Simulation summary

According to r2SCAN+rVV10, the etch step (*Si)2(*SiH)SiF + HF(g) + H2O(g) → (*Si)2SiF2 + *SiH2 + H2O(g) (HF breaking the Si-Si dimer bond, with H2O as the proton's relay) on mono-H-terminated Si(100)-(2×1) (one H bonded to each dimer atom) (1.18 nm² slab cell) (remark: this method missed its lab check on barriers) has an energy barrier from the adsorbed state of 1.01 eV, a transition-state energy relative to the separated reactants of 0.17 eV and a reverse barrier from the adsorbed products of 2.00 eV.
According to HSE06-D3(BJ)//r2SCAN+rVV10, the reaction O-SiH2(NHtBu)* + H2O → O-SiH2(OH)* + tBuNH2 (co-reactant's ligand exchange; following O-H* + SiH2(NHtBu)2 → O-SiH2(NHtBu)* + tBuNH2; the grafted Si is bonded to one O of the surface) on α-cristobalite SiO2(101) with single silanols (one OH per surface Si) at 4.9 per nm² (in-plane supercell area 1.63 nm²) (remark: r2SCAN+rVV10 missed its lab check on barriers; the saddle covers only part of the step) has an energy barrier measured from the adsorbed state of 0.64 eV, a transition-state energy relative to the separated reactants of -0.12 eV, a reverse barrier from the adsorbed products of 1.05 eV and a maximum uphill energy along the full pathway through desorption, from any state to any later one of 0.90 eV.